Simulation summary

## Ir3Si5 in P21/c, (010) surface, ending in half a plane of Ir2Si2 over Si, 2 Ir, Si, Si, 2 Si, 2 Ir, Si, Si, Ir, 2 Si, 2 Si, Ir, Si, Si, 2 Ir, 2 Si, Si, Si, 2 Ir, Si, Ir2Si2 and Si
r2SCAN meta-GGA results
work function: 4.6 eV

## luzonite-type InGa₃N₄, In_Ga, Δμ from equilibrium with the host's decomposition products
r2SCAN with HSE06 band edges results
formation energy with Fermi level in mid gap: 0.16 eV

## monoclinic Ba₃SiO in C2/m
r2SCAN+rVV10 results
volume: 36 Å³/atom

## monoclinic As₂SeS₂ in P2₁/c, (110) face, As termination above Se
r2SCAN+rVV10 results
tensile surface stress averaged over directions: 0.1 N/m

## cubic Ca₃Zn₃Te₂O₁₂ in Ia3̄d, V_O×, O-rich
r2SCAN meta-GGA results
unrelaxed formation energy: 4.33 eV
change of net moment: 0.0 μB

## paramontroseite VO₂, oxygen vacancy migration, ion charge: -2, path: the easiest
r2SCAN+U on a learned potential's paths results
migration barrier: 0.50 eV

## monoclinic AlICl₆ in P2₁
r2SCAN+rVV10 results
energy above hull: 9 meV/atom
cohesive energy: 2.73 eV/atom
density: 2.68 g/cm³
formation energy with spin-orbit coupling: -1.098 eV/atom
observed: AlICl6 (monoclinic): density = 2.64 g/cm³ (single crystal, X-ray density, single-crystal X-ray diffraction)

## cubic AlAs, Te_As-V_As
HSE06 hybrid DFT results
remark: Te_As–v_As can rearrange into a lower defect
net spin moment (charge +2): 0 μB
net spin moment (charge 0): 0 μB

## tetragonal PrAlGe in I4₁md, (001) face, Ge termination above Pr
r2SCAN meta-GGA results
work function: 4.8 eV

## α-quartz SiO₂ in P3₂21, Al_Si-As_Si
PBE0 results
binding energy (positive if they attract) (Al_Si(0) + As_Si(+1) → Al_Si–As_Si(+1)): 0.45 eV
binding energy (positive if they attract) (Al_Si(-1) + As_Si(+1) → Al_Si–As_Si(0)): 1.34 eV
binding energy (positive if they attract) (Al_Si(-1) + As_Si(-1) → Al_Si–As_Si(-2)): -0.92 eV

## Hf2Hg in I4/mmm, (101) surface, ending in Hf over Hg
r2SCAN meta-GGA results
surface energy: 1.9 J/m2

## SrCu2O3 in Cmmm, (001) surface, ending in half a plane of Sr over Cu2O3, from the bulk band edges
HSE06 hybrid DFT results
electron affinity: -0.4 eV

## tetragonal BeCdSi₂P₄ in I4̄, Cr_Cd
r2SCAN with HSE06 band edges results
emission width at 300 K (electron capture at charge +1): 0.22 eV

## RbF·H2O in Pnma, (101) surface, ending in F over RbH2, from the bulk band edges
r2SCAN meta-GGA results
ionization energy: 7.4 eV

## tetragonal Ta₄MoC₄ in I4/m
r2SCAN meta-GGA results
energy of formation: -0.6 eV/atom

## rhombohedral Co₃Ge₂ in R3̄m, (011̄2) face, Co termination above Ge
r2SCAN meta-GGA results
moment within spheres of topmost atoms (Co): 1.38 μB

## B4 ZnO, Ag_Zn-Cl_O
PBE0 results
binding energy (positive if they attract) (Ag_Zn(0) + Cl_O(+1) → Ag_Zn–Cl_O(+1)): 0.41 eV
binding energy (positive if they attract) (Ag_Zn(-1) + Cl_O(+1) → Ag_Zn–Cl_O(0)): 0.81 eV

## YRhPtSi2 in P4/nmm, (100) surface, ending in YRhPtSi2 over YRhPtSi2
r2SCAN meta-GGA results
outer atoms move out from slab middle (Y): -0.14 Å
outer atoms move out from slab middle (Rh): -0.22 Å
outer atoms move out from slab middle (Pt): 0.07 Å

## monoclinic HfO₂, S_O-Ti_Hf
HSE06 hybrid DFT results
remark: S_O–Ti_Hf(+6) may not be converged; the host may rearrange around S_O–Ti_Hf(+6); the host may rearrange around S_O(+6); S_O(+6) may not be converged
binding energy (positive if they attract) (S_O(+6) + Ti_Hf(0) → S_O–Ti_Hf(+6)): 1.14 eV

## tetragonal Nb₇Mo in P4/mmm, (110) face, Nb₇Mo termination above Nb₇Mo
r2SCAN meta-GGA results
surface energy: 2.3 J/m2

## rutile SnO₂, La_Sn
HSE06 hybrid DFT results
remark: further charges may be stable
transition level above valence band (+1/0): 0.32 eV
transition level below conduction band (+1/0): 2.52 eV
transition level above valence band (0/-1): 0.62 eV
transition level below conduction band (0/-1): 2.22 eV

## orthorhombic Ga₂Al₂As₂O₉ in Pbam, Er_As, in the growth environment that most promotes this defect
r2SCAN with HSE06 band edges results
formation energy with Fermi level in mid gap: 1.23 eV

## alpha-Sr3(PO4)2 in R-3m, interstitial H, in the growth that favours it most
r2SCAN with HSE06 band edges results
formation energy with Fermi level at valence band top (charge +1): -2.03 eV
formation energy with Fermi level at valence band top (charge -1): 7.54 eV

## cubic Zr₂C, (111) face, C termination above 4 Zr
r2SCAN meta-GGA results
work function: 4.7 eV